BeHgZnTe₃ (space group Imm2), (010) face, 8.5 Å film / HSE06 / calculated band gap 1.98 eV
Cu₂HgSnTe₄ (space group I4̄2m), Mn_Cu center, 1 in 8 / r2SCAN (remark: doubtful: the moment doesn't fit the electron count, so bands are partly filled on this k-mesh) / calculated occupied-unoccupied gap 0.000 eV
Gd₃AlO₆ (space group Cmc2₁), Vac_Gd⁰ center (site 2 of 2), 40-atom cell / PBEsol / average outward displacement of the defect's nearest neighbors 0.188 Å / maximum host-atom displacement 0.235 Å
SrLa₄Pt₄, (100)-oriented film, about 10 Å thick (on the ordered crystal's own axes) / PBEsol / workfunction 3.06 eV